DFT results

Ca2Pd6Sb (C2/m), (110) surface, 9.7 Å film | r2SCAN | electronic density of states near the Fermi level (within about 0.2 eV): 0.457 states/eV per atom